Relaxed structures from a DFT study of interstitial C near the interface of nitrided SiO2 on the polar faces of 4H-SiC

They can include metastable forms and reference structures, such as a clean host or a free molecule. Learned potentials proposed many of the starting structures, and made any amorphous part.

A periodic cell (C84H3N13O62Si122), relaxed in HSE06:
284
Lattice="11.0972 0 0 -0.4268 11.089 0 -0.4669 -0.38 26.8402" pbc="T T T"
C 7.979 0.705 0.548
C 2.017 2.065 0.727
C 3.275 7.295 0.697
C 0.193 7.95 0.686
C 10.118 2.944 0.811
C 6.324 6.525 0.759
N 4.993 1.381 0.936
C 1.202 5.064 0.875
N 8.36 8.791 0.9
N 5.392 9.571 0.882
N 10.531 10.974 0.91
N 7.08 3.614 0.982
N 4.18 4.289 0.988
N 9.234 5.83 1.02
N 2.437 10.253 0.955
Si 9.717 1.138 1.317
Si 5.013 7.859 1.298
Si 1.979 8.554 1.339
Si 10.032 9.292 1.304
Si 7.09 10.012 1.264
Si 1.564 0.327 1.369
Si 6.669 1.907 1.355
Si 3.747 2.594 1.375
Si 0.753 3.337 1.435
Si 8.76 4.142 1.44
Si 5.828 4.784 1.445
Si 2.933 5.522 1.435
Si 8.032 7.082 1.414
Si 4.126 10.762 1.374
Si -0.174 6.255 1.473
C 9.667 1.139 3.217
C 6.695 1.861 3.243
C 4.978 7.778 3.208
C 1.978 8.5 3.233
C 10.11 9.242 3.213
C 7.113 10.034 3.189
C 1.563 0.383 3.254
C 3.699 2.596 3.265
C 0.731 3.34 3.298
C 8.813 4.094 3.303
C 5.84 4.836 3.308
C 2.868 5.57 3.3
C -0.135 6.293 3.32
C 7.961 7.063 3.285
C 4.128 10.738 3.257
Si 8.821 10.491 3.845
Si 6.263 0.146 3.88
Si 3.273 0.874 3.891
Si 0.284 1.609 3.882
Si 8.389 2.36 3.888
Si 5.415 3.096 3.897
Si 2.44 3.836 3.913
Si 10.529 4.568 3.919
Si 7.54 5.335 3.926
Si 4.567 6.069 3.913
Si 1.575 6.789 3.908
Si 9.672 7.541 3.904
Si 6.682 8.304 3.866
Si 3.695 9.01 3.867
Si 0.706 9.742 3.871
C 8.816 10.484 5.748
C 6.262 0.144 5.778
C 3.275 0.878 5.781
C 0.281 1.613 5.769
C 8.389 2.36 5.776
C 5.421 3.101 5.782
C 2.432 3.84 5.793
C 10.525 4.577 5.793
C 7.537 5.332 5.805
C 4.562 6.07 5.799
C 1.569 6.79 5.794
C 9.668 7.536 5.785
C 6.676 8.289 5.773
C 3.694 9.009 5.772
C 0.709 9.737 5.764
Si 1.564 0.374 6.379
Si 9.665 1.119 6.373
Si 6.687 1.866 6.415
Si 3.719 2.607 6.394
Si 0.712 3.346 6.385
Si 8.812 4.091 6.401
Si 5.833 4.83 6.423
Si 2.858 5.567 6.417
Si -0.147 6.307 6.404
Si 7.959 7.056 6.416
Si 4.976 7.791 6.421
Si 1.989 8.511 6.406
Si 10.097 9.255 6.39
Si 7.111 10.004 6.406
Si 4.129 10.736 6.402
C 9.656 1.119 8.243
C 1.564 0.371 8.259
C 6.68 1.868 8.308
C 3.73 2.615 8.263
C 0.707 3.355 8.255
C 8.806 4.095 8.274
C 5.828 4.829 8.312
C 2.858 5.566 8.3
C -0.152 6.314 8.283
C 7.96 7.051 8.309
C 4.972 7.787 8.315
C 1.986 8.505 8.296
C 10.094 9.251 8.274
C 7.107 10.001 8.302
C 4.13 10.736 8.296
Si 2.021 2.12 8.812
Si 10.076 2.845 8.848
Si 10.928 -0.11 8.863
Si 7.962 0.637 8.929
Si 4.97 1.373 8.946
Si 7.11 3.598 8.934
Si 1.142 5.099 8.887
Si 9.247 5.812 8.925
Si 6.252 6.554 8.945
Si 0.274 8.029 8.937
Si 8.393 8.778 8.936
Si 2.429 10.221 8.902
Si 4.126 4.329 8.954
Si 3.267 7.285 8.96
Si 5.4 9.505 8.957
C 2.037 2.131 10.643
C -0.177 -0.107 10.736
C 10.072 2.843 10.701
C 7.967 0.644 10.828
C 7.118 3.602 10.827
C 1.141 5.105 10.758
C 9.252 5.808 10.825
C 6.255 6.555 10.84
C 0.263 8.025 10.85
C 8.401 8.787 10.834
C 2.422 10.206 10.795
C 4.961 1.372 10.855
C 4.126 4.325 10.866
C 3.254 7.281 10.872
C 5.389 9.502 10.863
Si 0.716 3.327 11.148
Si 1.549 0.417 11.155
Si 9.698 1.148 11.408
Si 6.677 1.879 11.449
Si 8.847 4.069 11.422
Si 7.973 7.056 11.432
Si 3.669 2.593 11.506
Si 5.845 4.828 11.477
Si 2.827 5.545 11.491
Si -0.14 6.285 11.476
Si 4.965 7.764 11.5
Si 1.956 8.511 11.496
Si 10.113 9.29 11.464
Si 7.103 10.01 11.459
Si 4.099 10.743 11.507
C 1.927 0.591 12.865
C 0.751 3.27 12.886
C 9.733 1.165 13.309
C 6.679 1.89 13.322
C 8.9 4.054 13.338
C 7.992 7.066 13.299
C 7.117 10.016 13.348
C 3.692 2.652 13.448
C 5.903 4.844 13.384
C 2.809 5.517 13.424
C -0.138 6.256 13.426
C 4.954 7.727 13.422
C 1.94 8.52 13.407
C 10.124 9.321 13.394
C 4.136 10.71 13.421
Si 8.409 2.359 13.909
Si 2.209 3.753 13.907
Si -0.38 4.396 13.868
Si 7.656 5.335 13.911
Si 8.816 10.553 13.941
Si 6.271 0.163 13.98
Si 0.277 1.874 14.031
Si 5.435 3.152 14.018
Si 9.667 7.579 13.961
Si 6.69 8.27 13.969
Si 3.674 8.985 13.971
Si 3.358 0.916 14.139
Si 4.545 5.965 14.052
Si 1.55 6.728 14.091
C 1.553 0.435 14.21
Si 0.668 9.686 14.244
C 0.7 3.388 15.201
H 6.71 8.264 15.449
O 8.481 2.192 15.547
O 7.936 5.434 15.527
O 3.47 8.87 15.591
O 8.642 10.736 15.582
N 6.415 0.426 15.716
O 3.832 1.026 15.732
O 4.544 5.668 15.69
N 9.505 7.734 15.682
N 5.505 3.149 15.776
N 1.611 6.711 15.879
N 0.731 9.297 15.937
Si 8.028 0.761 16.196
H 0.665 3.381 16.287
Si 2.142 8.326 16.343
Si 5.229 1.52 16.352
Si 8.978 6.276 16.429
Si 5.036 4.51 16.739
O 10.332 5.383 16.706
Si 10.456 8.684 16.776
Si 0.59 6.174 17.2
O 6.107 5.206 17.741
O 8.023 0.887 17.775
O 3.933 3.913 17.814
O 8.235 6.741 17.754
O -0.006 7.578 17.785
O 2.62 8.265 17.859
O 9.748 9.616 17.889
O 5.098 1.593 17.973
Si 6.886 6.364 18.54
O 1.144 5.578 18.628
Si 4.051 2.583 18.749
O 5.994 7.705 18.686
O 0.314 0.605 18.796
O 2.601 1.887 18.884
Si 10.026 10.454 19.238
Si 7.659 0.402 19.265
O 2.069 10.336 19.319
O 6.067 10.356 19.295
Si 2.495 8.782 19.367
Si 1.768 0.678 19.513
Si 5.567 8.863 19.732
O 9.032 -0.216 19.811
O 7.44 5.832 19.951
Si 0.684 6.33 20.036
O 3.979 8.779 19.994
O 7.412 1.737 20.133
O 10.145 6.198 20.142
O 1.458 7.778 20.115
O 4.576 2.837 20.247
O -0.363 9.809 20.581
Si 8.802 5.514 20.764
O 8.914 3.888 20.857
O 1.481 0.841 21.114
O 6.26 8.484 21.131
Si 7.905 2.71 21.338
O 1.181 5.615 21.409
Si 5.111 2.628 21.751
Si 0.236 10.701 21.818
O 6.535 3.387 21.893
O 5.421 1.086 22.16
O 8.568 6.111 22.237
O 7.652 10.415 22.179
O 8.628 1.846 22.503
Si 6.636 9.216 22.501
O 10.559 0.126 22.747
O 3.987 3.129 22.779
O 1.267 9.938 22.806
Si 8.998 0.351 23.004
Si 1.282 5.768 23.008
O 5.34 9.826 23.237
O 7.338 8.152 23.444
Si 5.292 0.242 23.534
Si 7.725 6.601 23.5
O 2.325 6.916 23.453
O 1.828 4.368 23.569
O 6.392 5.705 23.685
O -0.105 6.116 23.75
O 3.739 0.212 23.896
Si 3.183 3.667 24.058
Si 2.038 10.368 24.169
O 8.655 0.035 24.573
O 4.57 7.323 24.673
O 6.16 0.865 24.771
O 4.192 4.69 24.797
Si 5.283 5.875 24.835
O 8.631 6.537 24.816
Si 2.976 7.525 24.79
O 2.546 9.055 24.931
O 1.512 0.146 25.133
O 2.649 2.54 25.087
Si 10.118 6.053 25.107
O -0.052 2.175 25.226
O 8.271 2.375 25.361
Si 7.614 0.869 25.512
O 9.973 4.476 25.484
Si 1.422 1.663 25.693
Si 9.732 2.918 25.836
O 2.535 6.717 26.134
O -0.303 7.146 26.134
O 6.099 5.896 26.22
H 0.777 4.688 26.626

A periodic cell (C84H3N13O62Si122, charge -1, net moment 1 μB), relaxed in HSE06:
284
Lattice="11.0972 0 0 -0.4268 11.089 0 -0.4669 -0.38 26.8402" pbc="T T T"
C 7.983 0.707 0.546
C 2.021 2.066 0.725
C 3.28 7.295 0.695
C 0.196 7.951 0.683
C 10.122 2.945 0.81
C 6.327 6.525 0.758
N 4.998 1.383 0.932
C 1.207 5.065 0.872
N 8.364 8.792 0.897
N 5.397 9.571 0.878
N 10.536 10.975 0.907
N 7.085 3.616 0.978
N 4.186 4.29 0.984
N 9.238 5.831 1.016
N 2.442 10.254 0.951
Si 9.722 1.139 1.319
Si 5.017 7.86 1.299
Si 1.984 8.555 1.339
Si 10.036 9.293 1.305
Si 7.095 10.012 1.266
Si 1.569 0.328 1.37
Si 6.673 1.909 1.356
Si 3.753 2.595 1.376
Si 0.757 3.339 1.436
Si 8.765 4.144 1.442
Si 5.833 4.785 1.447
Si 2.938 5.522 1.436
Si 8.036 7.083 1.414
Si 4.131 10.763 1.375
Si -0.17 6.256 1.474
C 9.672 1.14 3.215
C 6.701 1.863 3.24
C 4.983 7.779 3.206
C 1.983 8.501 3.229
C 10.115 9.243 3.21
C 7.119 10.035 3.186
C 1.569 0.384 3.25
C 3.705 2.598 3.262
C 0.736 3.342 3.296
C 8.819 4.096 3.301
C 5.846 4.837 3.307
C 2.874 5.571 3.297
C -0.13 6.294 3.317
C 7.967 7.064 3.283
C 4.134 10.739 3.253
Si 8.827 10.492 3.848
Si 6.269 0.148 3.881
Si 3.279 0.876 3.892
Si 0.289 1.611 3.884
Si 8.395 2.361 3.891
Si 5.42 3.097 3.9
Si 2.445 3.837 3.916
Si 10.534 4.569 3.922
Si 7.545 5.336 3.929
Si 4.573 6.07 3.915
Si 1.58 6.789 3.909
Si 9.678 7.542 3.907
Si 6.688 8.305 3.869
Si 3.7 9.011 3.868
Si 0.712 9.743 3.872
C 8.824 10.486 5.746
C 6.271 0.146 5.773
C 3.283 0.88 5.776
C 0.287 1.614 5.764
C 8.396 2.362 5.775
C 5.427 3.103 5.78
C 2.438 3.841 5.791
C 10.531 4.579 5.791
C 7.543 5.333 5.804
C 4.568 6.071 5.798
C 1.575 6.79 5.789
C 9.674 7.538 5.784
C 6.683 8.291 5.771
C 3.701 9.01 5.767
C 0.716 9.738 5.758
Si 1.571 0.375 6.382
Si 9.673 1.121 6.379
Si 6.694 1.867 6.419
Si 3.725 2.608 6.399
Si 0.719 3.347 6.391
Si 8.819 4.092 6.406
Si 5.839 4.831 6.428
Si 2.863 5.568 6.422
Si -0.14 6.309 6.41
Si 7.966 7.058 6.422
Si 4.982 7.793 6.425
Si 1.995 8.511 6.407
Si 10.105 9.258 6.396
Si 7.118 10.006 6.41
Si 4.138 10.738 6.402
C 1.573 0.371 8.249
C 9.666 1.121 8.243
C 6.688 1.87 8.306
C 3.735 2.615 8.261
C 0.714 3.356 8.252
C 8.813 4.098 8.274
C 5.834 4.83 8.312
C 2.864 5.567 8.299
C -0.145 6.316 8.284
C 7.967 7.055 8.309
C 4.978 7.788 8.313
C 1.993 8.503 8.285
C 10.103 9.255 8.273
C 7.117 10.003 8.301
C 4.143 10.737 8.283
Si 2.026 2.116 8.823
Si -0.155 -0.105 8.876
Si 7.972 0.64 8.936
Si 4.976 1.372 8.949
Si 10.084 2.847 8.856
Si 7.116 3.599 8.939
Si 1.147 5.097 8.896
Si 9.254 5.814 8.931
Si 6.258 6.556 8.95
Si 0.283 8.034 8.943
Si 8.404 8.782 8.943
Si 2.442 10.22 8.896
Si 4.13 4.329 8.958
Si 3.271 7.288 8.964
Si 5.408 9.508 8.96
C 2.037 2.12 10.643
C -0.165 -0.101 10.737
C 10.077 2.847 10.704
C 7.976 0.649 10.828
C 7.123 3.604 10.827
C 1.145 5.104 10.761
C 9.258 5.813 10.826
C 6.261 6.556 10.84
C 0.272 8.032 10.85
C 8.411 8.791 10.836
C 2.441 10.201 10.755
C 4.964 1.372 10.853
C 4.128 4.325 10.864
C 3.258 7.284 10.872
C 5.399 9.504 10.86
Si 1.574 0.397 11.213
Si 0.724 3.319 11.168
Si 9.714 1.153 11.424
Si 8.854 4.073 11.429
Si 7.98 7.061 11.436
Si 6.679 1.878 11.451
Si 3.659 2.587 11.507
Si 5.845 4.827 11.477
Si 2.83 5.548 11.493
Si -0.132 6.294 11.479
Si 4.969 7.768 11.501
Si 1.965 8.532 11.503
Si 10.128 9.304 11.478
Si 7.113 10.014 11.462
Si 4.094 10.738 11.507
C 1.896 0.472 12.897
C 0.739 3.279 12.904
C 9.733 1.185 13.318
C 6.676 1.893 13.32
C 8.897 4.066 13.341
C 7.997 7.072 13.302
C 7.128 10.023 13.348
C 3.675 2.645 13.439
C 5.898 4.842 13.382
C 2.81 5.524 13.421
C -0.138 6.274 13.419
C 4.961 7.729 13.42
C 1.946 8.533 13.416
C 10.136 9.334 13.405
C 4.145 10.705 13.422
Si 8.41 2.366 13.907
Si 2.198 3.76 13.914
Si -0.378 4.415 13.874
Si 7.651 5.34 13.908
Si 8.83 10.57 13.941
Si 6.269 0.162 13.973
Si 5.416 3.143 14.006
Si 4.543 5.969 14.046
Si 9.677 7.597 13.961
Si 6.695 8.279 13.964
Si 3.676 8.988 13.973
Si 3.299 0.893 14.099
Si 0.305 1.89 14.082
Si 1.55 6.738 14.086
C 1.477 0.472 14.313
Si 0.693 9.756 14.26
C 0.68 3.46 15.218
H 6.713 8.271 15.446
O 7.915 5.442 15.53
O 8.462 2.204 15.551
O 3.479 8.844 15.597
O 8.636 10.745 15.586
N 6.408 0.423 15.712
O 3.818 1.012 15.702
O 4.545 5.671 15.689
N 9.505 7.732 15.687
N 5.486 3.142 15.768
N 1.604 6.691 15.882
N 0.738 9.269 15.956
Si 8.019 0.767 16.186
Si 5.204 1.507 16.326
H 0.654 3.491 16.304
Si 2.142 8.307 16.339
Si 8.958 6.283 16.428
Si 5.024 4.502 16.727
O 10.297 5.382 16.739
Si -0.629 8.668 16.78
Si 0.576 6.158 17.192
O 6.091 5.192 17.746
O 8.203 6.757 17.749
O 8.016 0.885 17.772
O 3.921 3.909 17.811
O -0.012 7.558 17.803
O 2.631 8.234 17.861
O 9.749 9.598 17.896
O 5.076 1.579 17.955
Si 6.863 6.358 18.533
O 1.136 5.56 18.627
Si 4.037 2.571 18.728
O 5.958 7.69 18.698
O 0.286 0.608 18.812
O 2.584 1.881 18.878
Si 10.01 10.443 19.236
Si 7.647 0.391 19.25
O 2.04 10.323 19.294
O 6.05 10.349 19.289
Si 2.481 8.772 19.354
Si 1.753 0.67 19.499
Si 5.544 8.86 19.731
O 9.012 -0.236 19.809
O 7.427 5.83 19.948
Si 0.673 6.326 20.02
O 3.957 8.793 20.007
O 7.4 1.722 20.131
O 10.133 6.191 20.14
O 1.448 7.772 20.116
O 4.563 2.816 20.234
O -0.379 9.805 20.588
O 8.9 3.88 20.848
Si 8.79 5.507 20.753
O 1.487 0.828 21.108
O 6.243 8.487 21.132
Si 7.892 2.701 21.327
O 1.169 5.613 21.401
Si 5.098 2.617 21.735
Si 0.232 10.7 21.814
O 6.521 3.38 21.881
O 5.414 1.079 22.16
O 8.562 6.096 22.232
O 7.656 10.405 22.184
O 8.615 1.843 22.499
Si 6.633 9.211 22.5
O 10.559 0.138 22.745
O 3.978 3.123 22.768
O 1.259 9.936 22.809
Si 8.996 0.352 23.001
Si 1.275 5.767 22.997
O 5.346 9.825 23.248
O 2.319 6.913 23.448
O 7.331 8.14 23.438
Si 5.292 0.241 23.537
Si 7.723 6.591 23.495
O 1.823 4.368 23.561
O 6.39 5.693 23.684
O -0.108 6.115 23.746
O 3.739 0.206 23.901
Si 3.178 3.664 24.047
Si 2.035 10.365 24.168
O 8.655 0.037 24.571
O 4.567 7.317 24.659
O 6.161 0.87 24.77
O 4.188 4.685 24.787
Si 5.28 5.87 24.831
O 8.629 6.532 24.811
Si 2.974 7.52 24.784
O 2.544 9.05 24.927
O 1.511 0.145 25.134
O 2.646 2.538 25.077
Si 10.117 6.053 25.105
O -0.052 2.174 25.225
O 8.274 2.376 25.359
Si 7.616 0.871 25.513
O 9.976 4.475 25.481
Si 1.423 1.662 25.694
Si 9.734 2.918 25.838
O 2.541 6.713 26.13
O -0.304 7.148 26.13
O 6.093 5.896 26.216
H 0.783 4.69 26.624

A periodic cell (C84H3N13O62Si122, charge -2), relaxed in HSE06:
284
Lattice="11.0972 0 0 -0.4268 11.089 0 -0.4669 -0.38 26.8402" pbc="T T T"
C 7.985 0.705 0.546
C 2.024 2.066 0.723
C 3.281 7.294 0.697
C 0.197 7.95 0.684
C 10.124 2.944 0.81
C 6.328 6.524 0.758
N 5 1.381 0.932
C 1.208 5.064 0.872
N 8.366 8.79 0.896
N 5.399 9.569 0.878
N 10.538 10.974 0.906
N 7.087 3.614 0.979
N 4.187 4.289 0.983
N 9.24 5.829 1.015
N 2.443 10.253 0.95
Si 9.724 1.137 1.323
Si 5.019 7.859 1.303
Si 1.985 8.554 1.342
Si 10.038 9.291 1.31
Si 7.097 10.01 1.27
Si 1.571 0.327 1.373
Si 6.675 1.907 1.36
Si 3.755 2.594 1.38
Si 0.759 3.338 1.439
Si 8.767 4.142 1.446
Si 2.939 5.521 1.44
Si 8.038 7.081 1.417
Si 4.133 10.762 1.379
Si 5.835 4.783 1.451
Si -0.169 6.254 1.477
C 9.674 1.139 3.215
C 6.703 1.861 3.241
C 4.985 7.778 3.206
C 1.984 8.499 3.229
C 10.117 9.242 3.211
C 7.121 10.034 3.187
C 1.571 0.383 3.251
C 3.706 2.596 3.263
C 0.739 3.34 3.296
C 8.821 4.094 3.302
C 5.847 4.835 3.307
C 2.876 5.569 3.298
C -0.128 6.293 3.318
C 7.969 7.062 3.283
C 4.136 10.738 3.254
Si 6.271 0.146 3.886
Si 3.28 0.874 3.899
Si 0.292 1.609 3.89
Si 8.397 2.359 3.896
Si 5.421 3.095 3.906
Si 2.447 3.834 3.922
Si 10.537 4.568 3.929
Si 7.547 5.335 3.934
Si 4.574 6.068 3.92
Si 1.582 6.789 3.915
Si 9.68 7.541 3.912
Si 6.69 8.304 3.873
Si 3.702 9.01 3.873
Si 0.714 9.742 3.878
Si 8.829 10.491 3.853
C 8.826 10.485 5.747
C 6.272 0.144 5.773
C 3.284 0.877 5.778
C 0.29 1.612 5.766
C 8.398 2.36 5.776
C 5.426 3.1 5.782
C 2.44 3.839 5.793
C 10.535 4.577 5.794
C 7.545 5.332 5.803
C 4.57 6.069 5.797
C 1.578 6.789 5.791
C 9.678 7.538 5.785
C 6.685 8.289 5.77
C 3.704 9.008 5.767
C 0.719 9.738 5.76
Si 1.573 0.374 6.394
Si 9.676 1.12 6.388
Si 6.696 1.865 6.426
Si 3.724 2.604 6.411
Si 0.722 3.343 6.403
Si 8.821 4.091 6.412
Si 5.841 4.829 6.433
Si 2.865 5.565 6.428
Si -0.137 6.309 6.418
Si 7.969 7.057 6.427
Si 4.985 7.791 6.431
Si 1.998 8.511 6.417
Si 10.108 9.258 6.406
Si 7.121 10.005 6.416
Si 4.14 10.736 6.411
C 9.669 1.12 8.245
C 1.576 0.369 8.255
C 6.69 1.867 8.306
C 3.731 2.608 8.27
C 0.718 3.35 8.26
C 8.814 4.097 8.273
C 5.835 4.827 8.31
C 2.867 5.564 8.297
C -0.141 6.317 8.285
C 7.97 7.054 8.306
C 4.983 7.786 8.311
C 1.998 8.504 8.289
C 10.108 9.258 8.277
C 7.119 10.002 8.299
C 4.144 10.733 8.285
Si -0.147 -0.101 8.898
Si 7.976 0.638 8.942
Si 2.023 2.103 8.855
Si 10.085 2.847 8.864
Si 7.118 3.596 8.943
Si 1.15 5.095 8.903
Si 9.258 5.815 8.935
Si 8.408 8.782 8.948
Si 2.441 10.222 8.921
Si 4.977 1.366 8.957
Si 4.13 4.323 8.964
Si 6.262 6.553 8.953
Si 3.275 7.284 8.97
Si 0.289 8.037 8.953
Si 5.411 9.506 8.966
C -0.16 -0.086 10.749
C 2.028 2.107 10.677
C 10.073 2.853 10.705
C 7.975 0.648 10.826
C 7.123 3.6 10.826
C 1.147 5.104 10.761
C 9.262 5.815 10.822
C 6.268 6.548 10.836
C 0.279 8.04 10.849
C 8.416 8.791 10.83
C 2.442 10.205 10.772
C 4.964 1.365 10.852
C 4.13 4.317 10.861
C 3.267 7.274 10.865
C 5.405 9.498 10.86
Si 0.72 3.32 11.183
Si 1.577 0.39 11.326
Si 9.712 1.159 11.436
Si 8.852 4.077 11.434
Si 7.986 7.064 11.437
Si 6.676 1.872 11.453
Si 3.656 2.58 11.507
Si 5.846 4.821 11.479
Si 2.834 5.542 11.498
Si -0.127 6.304 11.481
Si 4.976 7.759 11.499
Si 1.978 8.526 11.525
Si 10.134 9.317 11.488
Si 7.119 10.012 11.467
Si 4.096 10.728 11.522
C 0.71 3.303 12.914
C 1.807 0.15 13.017
C 9.708 1.211 13.318
C 6.661 1.888 13.318
C 8.884 4.08 13.341
C 8.006 7.075 13.297
C 7.141 10.024 13.348
C 3.632 2.594 13.423
C 5.887 4.823 13.382
C 2.818 5.491 13.416
C -0.138 6.294 13.406
C 4.983 7.711 13.408
C 1.983 8.445 13.419
C 10.14 9.349 13.393
C 4.151 10.69 13.427
Si 8.39 2.377 13.902
Si 2.178 3.747 13.915
Si -0.39 4.459 13.87
Si 7.643 5.347 13.909
Si 8.851 10.584 13.94
Si 6.264 0.148 13.967
Si 5.38 3.114 13.99
Si 4.542 5.958 14.036
Si 9.693 7.626 13.951
Si 6.707 8.279 13.956
Si 3.688 8.958 13.956
Si 3.204 0.84 14.103
Si 0.262 1.962 14.135
Si 1.566 6.714 14.079
Si 0.774 9.854 14.107
C 1.377 0.617 14.464
C 0.647 3.561 15.224
H 6.717 8.268 15.438
O 7.91 5.471 15.53
O 8.436 2.221 15.55
O 3.528 8.803 15.585
O 8.631 10.759 15.583
N 6.404 0.416 15.71
O 3.803 0.962 15.696
O 4.553 5.669 15.684
N 9.518 7.758 15.676
N 5.447 3.123 15.756
N 1.618 6.667 15.876
N 0.79 9.265 15.871
Si 8.011 0.775 16.173
Si 5.178 1.48 16.308
H 0.627 3.608 16.308
Si 2.156 8.305 16.294
Si 8.95 6.328 16.423
Si 5.019 4.491 16.712
Si -0.564 8.705 16.719
O 10.268 5.415 16.773
Si 0.574 6.173 17.174
O 6.095 5.176 17.734
O 8.171 6.807 17.734
O 8.013 0.893 17.765
O 3.922 3.914 17.816
O 0.014 7.59 17.775
O 2.64 8.243 17.833
O 5.059 1.567 17.945
O 9.813 9.636 17.85
Si 6.848 6.359 18.513
O 1.127 5.571 18.619
Si 4.036 2.569 18.717
O 5.917 7.671 18.707
O 0.259 0.656 18.849
O 2.576 1.9 18.893
Si 7.646 0.374 19.23
Si 10.016 10.447 19.211
Si 2.466 8.785 19.314
O 2.01 10.335 19.262
O 6.037 10.344 19.273
Si 1.743 0.685 19.498
Si 5.518 8.862 19.718
O 8.57 10.799 19.779
O 7.424 5.828 19.928
Si 0.667 6.344 19.998
O 3.933 8.821 20
O 7.415 1.697 20.133
O 10.126 6.204 20.133
O 1.442 7.788 20.1
O 4.574 2.805 20.226
O -0.38 9.81 20.576
Si 8.786 5.507 20.73
O 8.902 3.877 20.829
O 1.505 0.82 21.118
O 6.217 8.497 21.125
Si 7.902 2.693 21.312
O 1.161 5.635 21.39
Si 5.107 2.609 21.724
Si 0.234 10.693 21.804
O 6.531 3.369 21.873
O 5.419 1.073 22.161
O 8.555 6.08 22.219
O 7.651 10.41 22.178
O 8.629 1.846 22.494
Si 6.628 9.214 22.487
O 10.56 0.128 22.74
O 3.991 3.119 22.764
O 1.252 9.927 22.811
Si 8.998 0.351 22.994
Si 1.275 5.772 22.983
O 5.352 9.823 23.26
O 2.319 6.914 23.448
O 7.337 8.137 23.414
Si 5.294 0.239 23.538
O 1.83 4.37 23.535
Si 7.723 6.587 23.479
O 6.388 5.695 23.682
O -0.104 6.111 23.747
O 3.74 0.202 23.897
Si 3.18 3.665 24.033
Si 2.032 10.363 24.163
O 8.654 0.038 24.565
O 4.567 7.318 24.66
O 6.16 0.871 24.773
O 4.185 4.688 24.779
Si 5.279 5.871 24.83
O 8.63 6.532 24.797
Si 2.972 7.52 24.785
O 2.542 9.05 24.927
O 1.513 0.147 25.13
O 2.642 2.543 25.067
Si 10.116 6.052 25.102
O -0.051 2.175 25.224
O 8.275 2.374 25.359
Si 7.617 0.869 25.513
O 9.972 4.474 25.479
Si 1.424 1.664 25.692
Si 9.734 2.917 25.84
O 2.541 6.714 26.131
O -0.308 7.147 26.129
O 6.091 5.894 26.215
H 0.783 4.689 26.624
